First-principles data

r2SCAN predicts that BiLaO$_{3}$ [C2/c] has a Pugh's ductility index (B/G) of 2.39, a speed of longitudinal sound waves of 3.36 km/s, a S-wave velocity V$_{S}$ of 1.74 km/s, a Debye-averaged speed of sound of 1.95 km/s, a T$_{D}$ of 217 K and a glass limit of κ$_{lat}$ of 0.53 W/m·K. r2SCAN gives Na$_{2}$BaMgP$_{2}$O$_{8}$ [P$\bar{3}$] a Pugh's ductility index (B/G) of 1.70, a speed of longitudinal sound waves of 6.35 km/s, a S-wave velocity V$_{S}$ of 3.64 km/s, a Debye-averaged speed of sound of 4.05 km/s, a T$_{D}$ of 525 K and a glass limit of κ$_{lat}$ of 1.4 W/m·K. r2SCAN+U gives NiLi$_{2}$O$_{3}$ [C2/m] a Pugh's ductility index (B/G) of 1.45, a speed of longitudinal sound waves of 7.77 km/s, a S-wave velocity V$_{S}$ of 4.66 km/s, a Debye-averaged speed of sound of 5.15 km/s, a T$_{D}$ of 771 K and a glass limit of κ$_{lat}$ of 2.4 W/m·K. r2SCAN gives In9GaSn2 [Pmmm] (remark: metallic, and in good metals electrons carry most of the heat) a Pugh's ductility index (B/G) of 7.63, a speed of longitudinal sound waves of 2.68 km/s, a S-wave velocity V$_{S}$ of 0.90 km/s, a Debye-averaged speed of sound of 1.02 km/s, a T$_{D}$ of 103 K and a glass limit of κ$_{lat}$ of 0.28 W/m·K. r2SCAN gives Mn2Pd4SnSb [R-3m] (remark: metallic, and in good metals electrons carry most of the heat) a Pugh's ductility index (B/G) of 4.97, a speed of longitudinal sound waves of 4.13 km/s, a S-wave velocity V$_{S}$ of 1.65 km/s, a Debye-averaged speed of sound of 1.87 km/s, a T$_{D}$ of 218 K and a glass limit of κ$_{lat}$ of 0.64 W/m·K. r2SCAN predicts that ordered YSn$_{0.5}$Si$_{0.5}$ [P2$_{1}$/m] (remark: metallic, and in good metals electrons carry most of the heat) has a Pugh's ductility index (B/G) of 1.54, a speed of longitudinal sound waves of 5.20 km/s, a S-wave velocity V$_{S}$ of 3.07 km/s, a Debye-averaged speed of sound of 3.40 km/s, a T$_{D}$ of 348 K and a glass limit of κ$_{lat}$ of 0.74 W/m·K. r2SCAN predicts that SnAgPtPd [F$\bar{4}$3m] (remark: metallic, and in good metals electrons carry most of the heat) has a Pugh's ductility index (B/G) of 7.60, a speed of longitudinal sound waves of 3.78 km/s, a S-wave velocity V$_{S}$ of 1.27 km/s, a Debye-averaged speed of sound of 1.44 km/s, a T$_{D}$ of 167 K and a glass limit of κ$_{lat}$ of 0.54 W/m·K. r2SCAN gives Pd$_{4}$TiZr$_{2}$P$_{4}$ [Pm] (remark: metallic, and in good metals electrons carry most of the heat) a Pugh's ductility index (B/G) of 2.22, a speed of longitudinal sound waves of 5.81 km/s, a S-wave velocity V$_{S}$ of 3.08 km/s, a Debye-averaged speed of sound of 3.45 km/s, a T$_{D}$ of 405 K and a glass limit of κ$_{lat}$ of 1.0 W/m·K. r2SCAN predicts that Ta2Te [C2/m] (remark: metallic, and in good metals electrons carry most of the heat) has a Pugh's ductility index (B/G) of 2.00, a speed of longitudinal sound waves of 3.78 km/s, a S-wave velocity V$_{S}$ of 2.07 km/s, a Debye-averaged speed of sound of 2.31 km/s, a T$_{D}$ of 251 K and a glass limit of κ$_{lat}$ of 0.59 W/m·K. r2SCAN gives BiRh$_{2}$Mg [I4/mmm] (remark: metallic, and in good metals electrons carry most of the heat) a Pugh's ductility index (B/G) of 2.42, a speed of longitudinal sound waves of 4.46 km/s, a S-wave velocity V$_{S}$ of 2.30 km/s, a Debye-averaged speed of sound of 2.58 km/s, a T$_{D}$ of 300 K and a glass limit of κ$_{lat}$ of 0.77 W/m·K. r2SCAN gives GaZn$_{2}$Au$_{4}$Ca [R$\bar{3}$m] (remark: metallic, and in good metals electrons carry most of the heat) a Pugh's ductility index (B/G) of 5.96, a speed of longitudinal sound waves of 2.92 km/s, a S-wave velocity V$_{S}$ of 1.08 km/s, a Debye-averaged speed of sound of 1.23 km/s, a T$_{D}$ of 138 K and a glass limit of κ$_{lat}$ of 0.40 W/m·K. r2SCAN gives GaY$_{3}$Si [Cmmm] (remark: metallic, and in good metals electrons carry most of the heat) a Pugh's ductility index (B/G) of 1.53, a speed of longitudinal sound waves of 5.23 km/s, a S-wave velocity V$_{S}$ of 3.09 km/s, a Debye-averaged speed of sound of 3.42 km/s, a T$_{D}$ of 350 K and a glass limit of κ$_{lat}$ of 0.75 W/m·K. r2SCAN+U predicts that orthorhombic CrPrO$_{3}$ has a Pugh's ductility index (B/G) of 1.91, a speed of longitudinal sound waves of 6.84 km/s, a S-wave velocity V$_{S}$ of 3.80 km/s, a Debye-averaged speed of sound of 4.23 km/s, a T$_{D}$ of 555 K and a glass limit of κ$_{lat}$ of 1.6 W/m·K. r2SCAN predicts that AlTaO4 [P21/c] has a Pugh's ductility index (B/G) of 1.83, a speed of longitudinal sound waves of 7.48 km/s, a S-wave velocity V$_{S}$ of 4.21 km/s, a Debye-averaged speed of sound of 4.68 km/s, a T$_{D}$ of 640 K and a glass limit of κ$_{lat}$ of 1.9 W/m·K. r2SCAN predicts that ordered ZnGeAs$_{0.5}$P$_{1.5}$ [C2] has a Pugh's ductility index (B/G) of 1.54, a speed of longitudinal sound waves of 5.79 km/s, a S-wave velocity V$_{S}$ of 3.41 km/s, a Debye-averaged speed of sound of 3.78 km/s, a T$_{D}$ of 411 K and a glass limit of κ$_{lat}$ of 0.94 W/m·K. r2SCAN gives Al$_{2}$IrCo [P4/mmm] (remark: metallic, and in good metals electrons carry most of the heat) a Pugh's ductility index (B/G) of 1.57, a speed of longitudinal sound waves of 6.27 km/s, a S-wave velocity V$_{S}$ of 3.68 km/s, a Debye-averaged speed of sound of 4.08 km/s, a T$_{D}$ of 524 K and a glass limit of κ$_{lat}$ of 1.4 W/m·K.